Computed values

crystal & method & remark & log10 of the forward rate constant in s⁻¹ at 200 °C & log10 of the forward rate constant in s⁻¹ at 300 °C & log10 of the forward rate constant in s⁻¹ at 400 °C \\
\hline
reaction WCp2* → W(Cp)* + (Cp)* on W(110) & harmonic transition-state theory on optB88-vdW//rev-vdW-DF2 & the same calculation in rev-vdW-DF2 missed its lab check on barriers; an adsorbate's ring lies on the surface, and has nearly left its metal & 4.7 & 6.2 & 7.3 \\